Calculations on Zn on Ga's site at the Ga core of the 30° Shockley partial in GaSb [F-43m] (Burgers vector 1/6⟨112⟩, line along ⟨110⟩, glide plane (111), core structure: glide set, with its core atoms paired along the line, one defect per 17.3 Å of line) with DFT-r2SCAN yield a nearest-neighbour distance of Zn in the bulk, charge state -1 of 2.62 angstrom and a q_Löwdin(Zn), bulk, defect charge -1 of 1.17 e.
Calculations on Zn on Al's site at the As core of the 90° Shockley partial in AlAs [F-43m] (Burgers vector 1/6⟨112⟩, line along ⟨110⟩, glide plane (111), core structure: glide set, with the double-period reconstruction, one defect per 16.1 Å of line) with DFT-r2SCAN yield a nearest-neighbor distance of Zn at the dislocation core, charge state -1 of 2.45 angstrom, a q_Löwdin(Zn) at the dislocation core, defect charge q = -1 of 1.25 e, a distance from the dislocation core center to the most stable site, q = -1 of 0.8 angstrom and a Voronoi excess volume, before segregation, of its most favourable core site at charge -1 of 2.6 %.
Calculations on interstitial Zn at the perfect screw dislocation in Si [Fd-3m] (Burgers vector 1/2⟨110⟩, line along ⟨110⟩, core structure: glide set, reconstructed with a double period, one defect per 15.4 Å of line) with DFT-r2SCAN yield a nearest-neighbor distance of Zn at the dislocation core, charge state 0 of 2.33 angstrom, a q_Löwdin(Zn) at the dislocation core, defect charge q = 0 of 1.12 e, a distance from the dislocation core center to the most stable site, q = 0 of 0.6 angstrom and a Voronoi excess volume, before segregation, of its most favourable core site at charge 0 of 2.9 %.